Q: What does PBEsol ΔSCF on r²SCAN+rVV10 geometries give for an N atom (in C12H33HfN4; bonded to H, 2 C and Hf) of reacted Hf(NEtMe)4 (turned into C12H33HfN4 (with H from the slab, on O)) on β-Si3N4(0001) slab terminated by 6.0 OH and 6.0 NH per square nanometer of surface (adsorption density 0.67 nm⁻²) (remark: its lab check passed, but had no case like this; the surface is metastable, as it has a lower form; other products may be lower)?
A: The binding energy E_b of the nitrogen 1s level with respect to the vacuum level of the surface without adsorbates (calibrated to one measured line) is 405.54 eV and the N 1s CLS relative to the substrate component is 2.62 eV.